{"compound": "InTi3N2", "space_group": "P63/mmc", "system": "(10-10) surface", "method": "RPBE", "DFT (RPBE) adsorption energy for H* [eV]": -0.37, "adsorption energy of OH calculated with the RPBE functional [eV]": -1.302, "RPBE ΔΔE_ads (H − OH) [eV]": 0.93}
{"compound": "(001) monoclinic Ag2Te2S surface", "space_group": "C2/m", "method": "RPBE", "remark": "relaxed again to a c axis 28% longer than its try's", "DFT (RPBE) adsorption energy for H* [eV]": 0.10, "adsorption energy of OH calculated with the RPBE functional [eV]": 1.05, "RPBE ΔΔE_ads (H − OH) [eV]": -0.95}
{"compound": "(001) tetragonal MgPd7As2 surface", "space_group": "I4/mmm", "method": "RPBE", "DFT (RPBE) adsorption energy for H* [eV]": -0.28, "DFT (RPBE) adsorption energy for S* [eV]": -0.683, "ΔE_H* − ΔE_S* (RPBE) [eV]": 0.40}
{"compound": "(001) tetragonal ScTiO surface", "space_group": "P4/nmm", "method": "RPBE", "DFT (RPBE) adsorption energy for H* [eV]": -0.16, "DFT (RPBE) adsorption energy for N* [eV]": -1.12, "ΔE_H* − ΔE_N* (RPBE) [eV]": 0.96}
{"compound": "Ta2NbC2", "space_group": "R-3m", "system": "(01-15) surface, slab: large", "method": "RPBE", "DFT (RPBE) adsorption energy for H* [eV]": -1.02}
{"compound": "(111) cubic LiAu7 surface", "space_group": "Fm-3m", "method": "RPBE", "DFT (RPBE) adsorption energy for H* [eV]": 0.18, "DFT (RPBE) adsorption energy for Cl* [eV]": -0.45, "ΔE_H* − ΔE_Cl* (RPBE) [eV]": 0.63}
{"compound": "NdPdZn", "space_group": "P-62m", "system": "(11-21) surface", "method": "RPBE", "DFT (RPBE) adsorption energy for H* [eV]": -0.43}
{"compound": "ZrAl8C7", "space_group": "R-3m", "system": "(0001) surface", "method": "RPBE", "DFT (RPBE) adsorption energy for H* [eV]": -0.19}
{"compound": "(131) orthorhombic PrNiSi2 surface", "space_group": "Cmcm", "method": "RPBE", "DFT (RPBE) adsorption energy for H* [eV]": -0.13, "DFT (RPBE) adsorption energy for S* [eV]": -1.85, "ΔE_H* − ΔE_S* (RPBE) [eV]": 1.71}
{"compound": "(301) tetragonal Pd6PtZn2 surface", "space_group": "P42/mnm", "method": "RPBE", "DFT (RPBE) adsorption energy for H* [eV]": -0.45, "adsorption energy of OOH calculated with the RPBE functional [eV]": 3.978, "RPBE ΔΔE_ads (H − OOH) [eV]": -4.43}
{"compound": "(001) tetragonal WSi surface", "space_group": "P4/nmm", "method": "RPBE", "DFT (RPBE) adsorption energy for H* [eV]": -0.42, "adsorption energy of OH calculated with the RPBE functional [eV]": -0.992, "RPBE ΔΔE_ads (H − OH) [eV]": 0.57}
{"compound": "CaPdHg5", "space_group": "P4/mmm", "method": "RPBE", "remark": "relaxed again to a volume 11% larger than its try's", "DFT (RPBE) adsorption energy for H* [eV]": 0.28}
{"compound": "(110) orthorhombic Pd2B surface", "space_group": "Pnnm", "method": "RPBE", "DFT (RPBE) adsorption energy for H* [eV]": -0.14}
{"compound": "LaVO4", "space_group": "I41/a", "system": "(001) surface", "method": "RPBE", "DFT (RPBE) adsorption energy for H* [eV]": 0.61}
{"compound": "(001) tetragonal Mg2HfZr2 surface", "space_group": "I4/mmm", "method": "RPBE", "DFT (RPBE) adsorption energy for H* [eV]": -0.03, "adsorption energy of OH calculated with the RPBE functional [eV]": -1.304, "RPBE ΔΔE_ads (H − OH) [eV]": 1.27}
{"compound": "(100) orthorhombic Mn11Sn8 surface", "space_group": "Pnma", "method": "RPBE", "DFT (RPBE) adsorption energy for H* [eV]": -0.72}